DFT results

An O atom (bonded to 1 In and 2 Ga; 4.00 Å from the defect) at an O vacancy (charge 0; the missing O was bonded to 1 In, 1 Ga and 2 Zn; nearest metals Ga at 1.7 Å, In at 1.8 Å, Zn at 2.5 Å, Zn at 2.6 Å and Ga at 3.4 Å) in amorphous InGaZnO4 (cooled at 270 K/ps) was studied in LAK on r2SCAN geometries (remark: such values missed their lab check; a learned potential made the glass), where its ¹⁷O quadrupolar coupling constant C_Q equals 4.80 MHz.